Simulation summary

formula & symmetry & case & method & remark & result \\
\hline
C-doped tetragonal (P42/nmc) ZrO$_{2}$ with C on 1.56% of anion sites and charge-compensating O vacancies on 1.56% of O sites & - & Zr$_{32}$CO$_{62}$ supercell, cell shape and volume relaxed to zero stress & LDA & not checked against measurements & calculated band gap (counting any defect levels) 2.46 eV \\
H–Si(100)(2×1) with one Si–H bond per dimer atom & - & Sb atom (in C4H10O2Sb; bonded to 2 O, and to Si of the surface) of the adsorbed product of the step Si-H* + Sb(OEt)3 → Si-Sb(OEt)2* + EtOH, areal coverage of 0.85 per square nanometer & HSE06 ΔSCF on r²SCAN+rVV10 geometries & not checked against measurements; the product may have lower forms; less sure, as electrons probably drifted into a level that the hole pulls down & core-level Sb 3d5/2 binding-energy shift (relative to Sb bonded to 3 O in gaseous Sb(OEt)3) -2.08 eV \\
a-InGaZnO (In:Ga:Zn = 2:1:2) & - & O atom (bonded to 3 In and 1 Zn; 2.93 Å from the defect) at an O vacancy (charge +2; the missing O was bonded to 3 In; nearest metals In at 2.3 Å, In at 2.4 Å, In at 2.5 Å, Zn at 3.2 Å and In at 3.4 Å) & r2SCAN & such values missed their lab check; a learned potential made the glass; includes a lasting rearrangement of the glass; the sign means little, as η is near 1 & NQCC C_Q for ¹⁷O -2.23 MHz; quadrupolar asymmetry 0.97 \\
iridium dioxide & P4$_{2}$/mnm & He bound to the Ir vacancy, He at a site neighboring 6 O & PBEsol on rescaled r²SCAN geometries & not checked against measurements & E$_{b}$ of interstitial He to the vacancy (no ZPE, E$_{b}$ > 0 for attraction) 1.02 eV; vacancy trap binding energy for the helium interstitial (attraction positive, r2SCAN ZPVE included) 1.03 eV \\
Ta at the Σ9 symmetric tilt grain boundary with [1$\bar{1}$0] tilt axis and (114) habit plane in fcc Cu & - & one solute per 1.08 nm² of boundary area & PBEsol & only its sign in r2SCAN was checked against measurements & change in ideal work of separation per segregant atom, Rice-Wang thermodynamic model, segregant at its most favourable site on either fracture surface (negative if embrittling) 0.40 eV \\
silicon nitride wet-etch step in which aqueous H$_{3}$O⁺ breaks the Si-N bond of the model cluster Si(NHSiH$_{3}$)$_{2}$(NH$_{2}$)-NHSiH$_{3}$ by acid hydrolysis & - & associative pathway, 3 additional explicit waters, etchant concentration 1 mol/L & ωB97M-V/C-PCM//B3LYP-D4 & this method missed its lab check; in ωB97M-V/SMD it lies below a neighboring minimum, so is no barrier from that side & ΔG(separated reactants → TS3) at 25 °C with 2 H transfers in TS3 19.5 kJ/mol \\
α-cristobalite SiO2(101) with 4.9 single silanols per nm² & - & C atom (in C7H9MgO3; bonded to 2 H and 2 C) of the adsorbed product of the step O-Mg(EtCp)* + O3 → O-Mg(EtCpO3)* (earlier: Mg(EtCp)2 binds at O-H and loses EtCp as EtCpH), coverage 0.61 per nm² & PBEsol ΔSCF on r²SCAN+rVV10 geometries & its lab check passed, but had no case like this; the product may have lower forms & C 1s BE (vs. E$_{vac}$ of the adsorbate-free surface, one-point calibration to experiment) 289.77 eV \\
Si$_{0.5}$Ge$_{0.5}$(100) with each dimer bearing OH at its Si end and H at its Ge end, on alternating sides from dimer to dimer along the row & - & band of the Ge-H stretch of GeH bonded to three Si (one mode per cell) at the reacting site before the step O-H* + HfCl4 → O-HfCl3* + HCl, in-plane cell area of 1.2 nm² & rev-vdW-DF2 & not checked against measurements; one random arrangement of the alloy & surface-normal component of the infrared intensity per cell 29 km/mol \\
a-InGaZnO (In:Ga:Zn = 1:2:1) & - & In atom (neighbours O at 2.09, 2.10, 2.11, 2.20 and 2.26 Å; nearest metal In at 3.24 Å; 5.76 Å from the defect) at an O vacancy holding one H (charge 0; as H on metal; the missing O was bonded to 2 Ga and 1 Zn; nearest metals Ga at 1.7 Å, Ga at 1.9 Å, Zn at 2.6 Å, Ga at 3.0 Å and Ga at 3.2 Å) & r2SCAN & a learned potential made the glass; it may ionize in a larger cell; this form is never the stable one in HSE06 & local s spin magnetization inside the PAW sphere 0.007 electrons; p-electron spin moment of the atom within its PAW sphere 0.002 electrons; atomic d spin population ρ$_{d}$ within the PAW radius 0.001 electrons \\
clean TiO$_{2}$-terminated (001) surface of tetragonal SrTiO$_{3}$ & - & etch step CHF3(g) → CHF2 (on 1 O and 1 Ti) + F (on 1 Ti) (CHF3 breaking its C-F bond), surface area of 1.21 nm² per cell & r²SCAN+rVV10 & not checked against measurements & activation energy from the adsorbed state 1.38 eV; transition-state energy vs. reactants at infinite separation 0.74 eV; barrier height for the reverse reaction 3.11 eV; largest cumulative energy rise between any state and a later one on the reaction pathway 1.38 eV \\
β-Si$_{3}$N$_{4}$(0001) (OH: 6.0 nm⁻², NH: 6.0 nm⁻²) & - & band of the bend of NH bonded to two Si (the higher in wavenumber of 2 such; 2 modes per cell) at the reacting site before the step O-H* + HfCl4 → O-HfCl3* + HCl, in-plane cell area of 1.5 nm² & r²SCAN+rVV10 & not checked against measurements & surface-normal component of the infrared intensity per cell 32 km/mol \\
3C-silicon carbide & F$\bar{4}$3m & Al-Al pair ($\mathrm{Al_{Si}}$–$\mathrm{Al_{Si}}$), 3C polytype, charge -1, spin 1/2, about C2v symmetry, nucleus: Si with 4 C at 1.87 to 1.90 Å, 4.78 Å from the atom with the most spin, mean of 2 alike & PBEsol on HSE06 geometries & the isotropic part lacks core polarization & Si-29 contact hyperfine constant 2.00 MHz; axial component b of the ²⁹Si hyperfine tensor (A∥ = a + 2b) -1.64 MHz \\
reaction of HF(aq) with the low-k SiOCH model cluster Si(OH)$_{3}$-CH$_{3}$ that cleaves the Si–C bond & - & associative pathway, 2 additional explicit waters, etchant concentration 1 mol/L & DLPNO-CCSD(T)/CBS//B3LYP-D4 plus ωB97M-V/SMD solvation & this method missed its lab check & Gibbs energy change ΔG for forming the prereaction complex from the separated reactants at 25 °C 26.0 kJ/mol; free energy of TS1 with respect to the isolated reactants at 25 °C (Si–F formation with 2 H transfers) 86.3 kJ/mol; Gibbs energy of the addition intermediate at 25 °C measured from the isolated reactants 79.2 kJ/mol; G$_{rel}$(TS2) at 25 °C (Si–C bond rupture and H transfer, separated reactants = 0) 179.2 kJ/mol; Gibbs energy ΔG of the post-reactive complex relative to the reactants at infinite separation (25 °C) -97.1 kJ/mol \\
amorphous In-Ga oxide (In:Ga = 1:5) & - & In atom (bonded to 5 O; 3.53 Å from the defect) at an O vacancy holding two H (charge +2; as one H on metal and a hydroxyl; the missing O was bonded to 3 Ga; nearest metals Ga at 1.8 Å, Ga at 2.1 Å, Ga at 2.1 Å, Ga at 3.1 Å and Ga at 3.6 Å) & HSE06 on r²SCAN geometries & such values missed their lab check, which had only other elements; a learned potential made the glass; the sign means little, as η is near 1 & C_Q(¹¹⁵In) 286 MHz \\
CuCl surface with (110) orientation & - & ligand transfer Cl* + Al(CH3)3 → CH3* + AlCl(CH3)2, which hands CH3 to a top Cu atom (originally bonded to 3 Cl), surface area of 1.60 nm² per cell & RPBE//r²SCAN+rVV10 & r2SCAN+rVV10 missed its lab check on barriers; no saddle was found; the product has a lower form; the whole slab distorted, so it may not be the real surface & activation energy from the adsorbed state -0.14 eV \\
the reaction Ti(N(CH3)2)3(Cp)* → Ti(N(CH3)2)2(Cp)* + N(CH3)2* on Si-terminated C54-TiSi2(111) precovered with 7.7 CH3 per nm² & - & 1.82 nm² cell & harmonic transition-state theory on r²SCAN+rVV10//rev-vdW-DF2 & the same calculation in rev-vdW-DF2 missed its lab check on clean surfaces' barriers; the barrier may be too high, as the path starts above the reactants' lowest state; the surface itself rearranges; the layer rearranges into a higher form than its reference, and a lower one may exist; may be too fast, as any rise to the separated fragments isn't counted & log10 γ (reaction probability per gas-phase collision with the surface, no blocking by the layer, 300 °C) -20.1 \\
CH$_{3}$O adsorbed on the (10$\bar{1}$1) facet of Ni$_{2}$Al$_{3}$ with Al as the terminating layer & - & - & r²SCAN+rVV10//rev-vdW-DF2 & the same calculation in rev-vdW-DF2 missed its lab check & E$_{form}$ (ref. CH$_{4}$(g), H$_{2}$O(g), H$_{2}$(g)) -0.79 eV \\
wurtzite gallium(III) nitride & - & Sc-Ca pair ($\mathrm{Sc_{Ga}}$–$\mathrm{Ca_{Ga}}$), charge -1, atom: N with 2 Ga at 1.89 Å, 1 Sc at 2.00 Å and 1 Ca at 2.23 Å, 2.0 Å from the defect & PBEsol ΔSCF on r²SCAN geometries & such values missed their lab check & N 1s core-level shift relative to the perfect crystal -1.52 eV \\
decomposition of HCHO* to HCO* + H* over Ir(111) in the presence of coadsorbed cyclopentadienyl (Cp) at 1.9 nm⁻² & - & in-plane cell area 1.61 nm² & RPBE//rev-vdW-DF2 & the layer has a lower arrangement that the search missed; the saddle is mainly another motion than the bond's breaking & forward activation barrier from the adsorbed reactant 0.06 eV; activation barrier for the back reaction starting from separately adsorbed products 0.70 eV \\
a-InGaZnO (In:Ga:Zn = 4:1:1) & - & O atom (bonded to 2 In and 2 Zn; 3.24 Å from the defect) at interstitial H (charge +1; as a hydroxyl; nearest metals In at 2.6 Å, In at 2.7 Å, In at 2.7 Å, In at 3.0 Å and In at 3.1 Å) & r2SCAN & not checked against measurements; a learned potential made the glass; without the cell's charged background, about 0.2 eV higher per unit of positive charge; with the core hole its sign may differ & O 1s binding energy shift in the initial-state approximation, relative to the O mean in the pristine film 0.36 eV; initial-state O 1s core-level binding energy shift relative to the same atom in the defect-free structure 0.40 eV \\
interstitial oxygen near the interface between amorphous Al$_{2}$O$_{3}$ and the underlying amorphous InGa$_{3}$Zn$_{2}$O$_{8}$ & - & 4.4 Å deep in a-InGa$_{3}$Zn$_{2}$O$_{8}$ from interface 1, 1 In + 2 O bonded in charge state +2, 1 Ga + 1 In + 1 Zn bonded in charge state -2 & TASK & one site in one model; one charge is only metastable; the glass itself may hold the carrier; its depth differs with its charge; the same calculation in HSE06 missed its lab check & (+1/0) charge transition level above the VBM of amorphous InGa$_{3}$Zn$_{2}$O$_{8}$ -0.08 eV \\
N,H-codoped polar orthorhombic HfO$_{2}$ (Pca2_1) with N on 1.56% and H on 1.56% of the anion sites & - & no applied stress, Hf$_{32}$O$_{62}$NH supercell, polarization reversed uniformly by way of the tetragonal phase & LDA & the same calculation in r2SCAN+rVV10 missed its lab check; real films switch at far lower fields & E$_{c}$ (intrinsic, max. path slope, forward) 18.4 MV/cm; intrinsic coercive field from the maximum slope of the switching path, backward 17.7 MV/cm \\
bare (010) facet of the β polymorph of Ga$_{2}$O$_{3}$ & - & ordered monolayer of the phosphonic acid C4H11O3P (R-PO(OH)2 → RPO3H* + H*, R = butyl, H* on a surface anion), coverage 2.91 molecules nm⁻², 2 per surface cell & optB88-vdW on rev-vdW-DF2 geometries & not checked against measurements; the uncoated surface has a lower, rebuilt form; protons moved, so the layer isn't quite the equation's product; includes a rearrangement of the surface & monolayer formation energy per molecule from the uncoated substrate and the vapor (negative values favorable) -4.28 eV \\
copper dialuminide & I4/mcm & freestanding 0.8-nm-thick (100)-oriented thin film, 8 atomic layers, Al termination on both faces, as-cut d$_{12}$ = 1.09 Å to the subsurface Al layer, ordered H overlayer on the top face, coverage 3.5 atoms nm⁻² & r2SCAN & not checked against measurements & energy of adsorption per hydrogen atom from 1/2 H$_{2}$, negative when bound, neglecting zero-point vibrations -0.07 eV \\
the reaction Al(C2H5)F2* → AlF2* + C2H5* on Al/Ru-terminated RuAl(110) & - & - & r²SCAN+rVV10//rev-vdW-DF2 & this method puts whole depositions too far uphill; the slab's lower magnetic state isn't used & reaction energy for separately adsorbed reactants and products -0.24 eV \\
a shorted capacitor of tetragonal (P42/nmc) Hf0.5Zr0.5O2 (100) between O-ended RuO2(100) electrodes & - & 8 cation planes thick, ordered alloy, clamped to the polar phase's lattice, pseudocubic indices, fourfold axis in the plane along the polar phase's long axis, rutile RuO2 strained to fit the film, abrupt single-domain model & r²SCAN+rVV10 & not checked against measurements; an electrode reconstructed & P$_{⊥}$ (E = 0, mid-film structure, vs. cubic fluorite) 1.2 μC/cm2; electric flux density at the center of the film 1.1 μC/cm2; ε$_{zz}$ at the film center (relative to bulk at the same in-plane lattice) 0.1 % \\
bare Ti(0001) & - & ordered monolayer of the thiol C4H10S (R-SH → RS* + ½ H2, R = butyl) & r²SCAN+rVV10 on rev-vdW-DF2 geometries & this kind of calculation missed its lab check; r2SCAN+rVV10's magnetism here may be an artefact; at one density or more, without spin, though the layer may be magnetic & grafting density giving the lowest per-molecule energy (of 3.85, 4.49 and 5.39) 3.85 molecules/nm² \\
Mg substituting for Al at the Σ3 (111)[1-10] symmetric tilt grain boundary in CsCl-type NiAl & - & substituting on the most open Al site, one solute atom per 0.57 nm² & r2SCAN & not checked against measurements & segregation energy from substitutional solution in the NiAl bulk (negative when the solute is bound) -0.33 eV \\
a-InGaZnO (In:Ga:Zn = 5:1:6) & - & In atom (bonded to 5 O at 2.00 to 2.39 Å), defect-free, melt-quenched sample 7 & r2SCAN & such values missed their lab check, which had only other elements; a learned potential made the glass; the sign means little, as η is near 1 & C_Q(¹¹⁵In) -395 MHz; quadrupolar asymmetry 0.96 \\
pristine (001) facet of m-HfO$_{2}$ & - & F atom (bonded to Hf of the surface) of reacted F2 (split into 2 × F (on Hf)), areal coverage of 0.95 per square nanometer & HSE06 ΔSCF on r²SCAN+rVV10 geometries & not checked against measurements; the surface is metastable, as it has a lower form; other products may be lower & ΔBE(F 1s) vs. F bonded to F in F$_{2}$(g) -6.90 eV \\
NH$_{2}$ adsorbed on fluorinated wurtzite ZnO(0001), with 5.6 bridging F per nm² & - & coverage 0.92 × 10¹⁴ cm⁻², molecular state & r²SCAN+rVV10 & the gap nearly closes, so it's sensitive to the cell and method; the slab has an unscreened polarization field & net charge of the adsorbed species by Bader partitioning -0.40 e; shift in the local vacuum level above the surface upon adsorption -0.21 eV; adsorbate spin magnetic moment from Hirshfeld partitioning (absolute value) 0.18 μ_B \\
wurtzite AlN & P63mc & B on Al's site next to a vacancy of N, charge +2, spin 1/2, about Cs symmetry, nucleus: Al with 3 N at 1.84 to 1.85 Å, with the most spin, mean of 2 alike & HSE06 & - & ²⁷Al quadrupolar coupling constant 21.2 MHz; η$_{EFG}$ 0.17; site spin magnetisation (Voronoi-cell integration) 0.254 electrons; integrated s spin density inside the atomic PAW sphere 0.011 electrons; atomic p spin population ρ$_{p}$ (PAW sphere) 0.037 electrons; N$_{d}$↑ − N$_{d}$↓ in the atom's PAW sphere 0.008 electrons \\